Calculated properties

According to HISS, the vacancy-boron pair (V_O–B_Si) in low quartz (SiO2) (N↑ − N↓ equivalent to 0 μB at q = +1 and 1 μB at q = 0, higher-lying local minimum at q = +1) (remark: such values missed their lab check) has a reorganization energy in charge state +1, from the optimized geometry of charge state 0 of 2.35 eV, a HR factor, q = +1, starting at the q = 0 geometry of 59, a ħΩ (charge +1, +1/0 configuration coordinate) of 36 meV, a reorganization energy in charge state 0, from the optimized geometry of charge state +1 of 3.08 eV, a HR factor, q = 0, starting at the q = +1 geometry of 57 and a ħΩ (charge 0, +1/0 configuration coordinate) of 51 meV.
At the transition-state theory on rev-vdW-DF2//r²SCAN+rVV10 level, the etch step (*Si)SiI3 + H2O(g) → *SiH + SiI3(OH)(g) (H2O breaking the last Si-Si back bond) on (111) surface of silicon with every outermost atom terminated by a single hydrogen atom (1.15 nm² surface cell) (remark: r2SCAN+rVV10 missed its lab check on barriers; a lower path may exist) shows a log₁₀ of the barrier-crossing rate (s⁻¹ per free site) from the gas phase at 25 °C and 1 Torr of -24.4, a log₁₀ of the barrier-crossing rate (s⁻¹ per free site) from the gas phase at 250 °C and 1 Torr of -13.0, a log₁₀ of the barrier-crossing rate (s⁻¹ per free site) from the gas phase at 600 °C and 1 Torr of -6.7, a log10(k/s⁻¹) for barrier crossing from the adsorbed state at 25 °C of -19.0 and a log10(k/s⁻¹) for barrier crossing from the adsorbed state at 250 °C of -6.5.
According to PBEsol on r²SCAN geometries, the recoil ejection of CuCl from the surface of (111) surface of copper, initially bare, with 1.5 chlorine atoms added per square nanometer (kick along the outward normal to the group CuCl as a whole with ligands that it shared with its neighbours, which has 9 Cu-Cu and 2 Cl-Cu bonds to the surface and whose Cu lies 1.84 Å below the highest atom, 0.66 nm² cell at 0 K) (remark: the same calculation in r2SCAN missed its lab check on differences between elements' cohesive energies) has an unrelaxed removal energy of neutral CuCl (all atoms fixed) of 5.12 eV.
At the scalar-relativistic r²SCAN level, a pair of neutral Xe and Ba atoms in vacuum (for the lowest-energy unrestricted determinant found) shows a ⟨S^2⟩ at 1.4 Å separation of 2.01, a ⟨S^2⟩ at 1.5 Å separation of 6.01, a ⟨S^2⟩ at 1.6 Å separation of 6.01, a ⟨S^2⟩ at 1.8 Å separation of 0.00, a ⟨S^2⟩ at 2 Å separation of 0.00 and a ⟨S^2⟩ at 2.2 Å separation of 0.00.
According to HSE06 (relaxed in HSE06), F on O's site in amorphous In-Zn oxide (In:Zn = 1:5) (at an O site originally bonded to Zn at 1.95 Å, Zn at 1.96 Å, Zn at 1.96 Å, Zn at 2.01 Å) (remark: a learned potential made the glass; not checked against measurements; one site in one model) has a reaction energy for filling the oxygen vacancy with ½F2 (charge state 0 → +1, Fermi level at the CBM, negative if favorable) of -4.44 eV and a reaction energy for filling the oxygen vacancy with ½F2 (charge state +2 → +1, Fermi level at the CBM, negative if favorable) of -3.80 eV.
According to LDA, polar orthorhombic ZrO2 (space group 29) with cation-site Cr at 6.25% and compensating O vacancies on 1.56% of the O sublattice (fully relaxed, one Zr30Cr2O63 SQS, uniform shift-across (SA) switching path through Pbcm, O passing through the cation planes) (remark: not checked against measurements) has a polarization switching barrier of 159.6 meV per formula unit, a ΔE(reversed − initial), same dopant site occupancy of 30.3 meV per formula unit and a switched charge density along c divided by two (Ps) of 73.1 μC/cm2.
According to TASK, extra H atom at an interstitial site near the amorphous ZrO2/amorphous Al2O3 interface (site in a-Al2O3 at 1.7 Å from interface no. 1, bound to 1 O in the +1 state and to 1 Al in the -1 state) (remark: one site in one model; a metastable level in HSE06; the H stays a proton, with its electrons on the stack's own atoms; the same calculation in HSE06 missed its lab check) has a thermodynamic charge-state transition energy (+1/0) measured from the valence band top of amorphous ZrO2 of 4.29 eV and a thermodynamic charge-state transition energy (0/-1) measured from the valence band top of amorphous ZrO2 of 2.65 eV.
At the rev-vdW-DF2//PBE0-D3(BJ) level, the gas-phase reaction AlH2(CH3) → AlH + CH4 (remark: not checked against measurements) shows an enthalpy change for the reaction at 298 K of 103.7 kJ/mol.
At the r²SCAN level, an O atom (bonded to 2 In and 1 Ga; 2.79 Å from the defect) at an O vacancy (charge 0; the missing O was bonded to 2 In and 1 Ga; nearest metals In at 1.6 Å, In at 1.8 Å, Ga at 2.8 Å, In at 3.2 Å and In at 3.9 Å) in amorphous indium gallium zinc oxide with an atomic ratio of In:Ga:Zn = 4:1:1 (remark: such values missed their lab check; a learned potential made the glass; includes a lasting rearrangement of the glass) shows a nuclear quadrupole coupling constant C_Q of ¹⁷O of -4.20 MHz and a η (EFG) of 0.77.
According to rev-vdW-DF2, CH3C adlayer on the Ir(211) surface (surface cell area 1.09 nm²) has a ΔEf per adsorbate at 8.2 nm^-2 vs. CH4(g) and H2(g), mean of 1.04 eV, a ΔEf per adsorbate at 9.1 nm^-2 vs. CH4(g) and H2(g), mean of 1.20 eV and a ΔEf per adsorbate at 11.0 nm^-2 vs. CH4(g) and H2(g), mean of 1.51 eV.
At the LAK on r²SCAN geometries level, an O atom (bonded to 3 In and 1 Ga; 2.84 Å from the defect) at an O vacancy holding one H (charge +1; as H on metal; the missing O was bonded to 2 In and 1 Ga; nearest metals In at 2.0 Å, In at 2.1 Å, Ga at 2.8 Å, In at 3.1 Å and Ga at 3.2 Å) in amorphous In-Ga oxide (In:Ga = 2:1) (remark: such values missed their lab check; a learned potential made the glass; includes a lasting rearrangement of the glass) shows a nuclear quadrupole coupling constant C_Q of ¹⁷O of 2.16 MHz.
At the r²SCAN+rVV10 level, polar orthorhombic (Pca21) HfO2 with Zr on 25% of the cation sites, with the dopants filling adjacent cation planes in turn, normal to the polar phase's b axis (stress-free, Hf24Zr8O64 cell) shows a cell volume per cation of 33.29 Å^3 and a mean anion polar displacement (fluorite reference) of 0.287 angstrom.
At the LDA on r²SCAN+rVV10 geometries level, the 180° polarization domain wall on (10-10) in wurtzite-structure MgSe (zigzag IDB* between domains of opposite polarity) (remark: not checked against measurements) shows a domain-wall energy of 81 mJ/m² and a Peierls energy barrier for one-step translation of the whole domain wall of 172.5 mJ/m².
According to rev-vdW-DF2//r²SCAN+rVV10, the reaction aniline → NHPh* + H* (by N-H scission) on clean (010) surface of orthorhombic NiSi (Pnma, b < a and b < c) (1.13 nm² supercell) (remark: not checked against measurements; the slab has a lower form) has an energy of the adsorbed products relative to the separated reactants of -1.08 eV.
At the harmonic transition-state theory on optB88-vdW//rev-vdW-DF2 level, the decomposition of surface-bound CH2CCCHCHCHCO to surface-bound CH2CCCHCHCHC and oxygen adatom on Rh(211) (remark: the same calculation in rev-vdW-DF2 missed its lab check on barriers) shows a log10 of the forward rate constant in s⁻¹ at 200 °C of 2.8, a log10 of the forward rate constant in s⁻¹ at 300 °C of 4.5, a log10 of the forward rate constant in s⁻¹ at 400 °C of 5.7 and a log10 kb (s⁻¹ per site, unit coverages) at 300 °C of 0.8.
At the r²SCAN level, wurtzite AlN with 25% Sc on the cation sublattice ((0001) epitaxial film, biaxial strain of -3%, alloy modelled by one Al36Sc12N48 SQS, spatially uniform P reversal passing through hexagonal BN-like layers) (remark: the same calculation in r2SCAN+rVV10 missed its lab check; real films switch at far lower fields) shows an intrinsic switching field from the maximum slope of the energy path, forward of 40.9 MV/cm and an Ec,int from the path's maximum slope, backward direction of 40.8 MV/cm.
According to ωB97X-D3(BJ), gaseous Sn(iPr)(NMe2)3⁺ (doublet, cation of: tris(dimethylamido)(isopropyl)tin) has a tin–carbon distance (centre to ligand) of 2.122 angstrom, a distance from the Sn centre to the nearest ligand N atom of 1.966 angstrom, a longest Sn(center)–N(ligand) distance of 2.218 angstrom, a smallest ∠(C–Sn–N) of 103 degrees, a largest ∠C–Sn–N of 124 degrees and a minimum N-Sn-N angle of 95 degrees.
According to r²SCAN, O-vacancy defect in a-In-Ga-Zn-O of metal composition In:Ga:Zn = 3:1:1 (atomic) (site mean, EF set to the CBM, μ = ½E(O2)) (remark: a learned potential made the glass; not checked against measurements; some of its traps are shallow in r2SCAN, and may ionise in a larger cell) has an E_form, charge state 0 of 3.53 eV.
According to r²SCAN+rVV10, atomic Cl adsorbed on fluorinated bixbyite Y2O3(111), with 9.3 F per nm² (areal density of adsorbates: 0.52 nm⁻²) (remark: a self-trapped state could be lower; the gap nearly closes, so it's sensitive to the cell and method; one of several forms of this termination) has an E_def(surface) of 0.97 eV, a ΔE_int of the deformed adsorbate and slab of -2.30 eV, a ΔEc,nl on adsorption (nonlocal dispersion term) of -0.12 eV, a ZPE change on adsorption of 0.02 eV and a highest harmonic vibrational frequency of the adsorbate of 250 cm^-1.
At the PBE0-D3(BJ)//ωB97X-D3(BJ) level, the Si⁺ + Br⁻ ion-pair channel in gas-phase electron–SiBr collisions (remark: not checked against measurements) shows an Eth (thermochemical, 0 K) of 8.74 eV.
At the r²SCAN with semicore states level, an O atom (bonded to 2 Ga and 1 Zn at 1.83 to 1.99 Å) (the lower in coupling of 2 such) in amorphous indium gallium zinc oxide with an atomic ratio of In:Ga:Zn = 1:3:2 (defect-free quenched configuration #4) (remark: such values missed their lab check; a learned potential made the glass) shows a nuclear quadrupole coupling constant C_Q of ¹⁷O of 2.97 MHz.
According to optB88-vdW//rev-vdW-DF2, MoO2Cl2 on the (110) surface of molybdenum precovered with 5.3 chlorine atoms per nm² (surface cell area 1.12 nm²) (remark: the same calculation in rev-vdW-DF2 missed its lab check on clean surfaces; the layer rearranges into a higher form than its reference, and a lower one may exist; an adsorbed state may be short-lived; it may split as it lands) has an adsorption energy ΔE_ads (exothermic negative) of -3.63 eV and an adsorption energy penalty vs. the clean surface (positive = weaker binding) of 1.32 eV.
At the RPBE//r²SCAN+rVV10 level, the reaction H2O → OH* + H* (dissociative adsorption) on 0.25 ML O(hcp)/Ru(0001) in the (2×2) phase (1.01 nm² surface cell) (remark: r2SCAN+rVV10 missed its lab check on barriers) shows an Ea from the adsorbed state of 0.78 eV, a relative energy of the transition state (zero = separated reactants) of 0.45 eV and a reverse reaction barrier of 0.02 eV.
At the ωB97M-V/SMD//B3LYP-D4 level, Ge–Si bond oxidation in Ge(SiH3)(OH)2-SiH3 (SiGe cluster model) by aqueous HOCl (3 extra explicit H2O, [etchant] = 1 M, multistep oxidation pathway) (remark: this method missed its lab check) shows a reactant complex (RC) electronic energy relative to infinitely separated reactants of -44.0 kJ/mol, a relative electronic energy of TS1 (Si–O formation and 2 H transfers, separated reactants taken as zero) of 14.6 kJ/mol, an electronic energy of the first intermediate relative to the separated reactants (with the bond whole) of -11.6 kJ/mol, an electronic energy of the second transition state (hydrogen transfer) with respect to the isolated reactants of -11.3 kJ/mol, an electronic energy of the second intermediate relative to the separated reactants (with the bond whole) of -28.2 kJ/mol and an electronic energy of the third transition state relative to the separated reactants (Ge-O forms, Ge-Si breaks and O-Cl breaks) of 2.9 kJ/mol.